{"compound": "CsGdTe4", "space_group": "P4/nbm", "method": "r²SCAN+rVV10", "avg. Bader charge (Cs) [e]": 0.77, "avg. Bader charge (Gd) [e]": 1.71, "avg. Bader charge (Te) [e]": -0.62}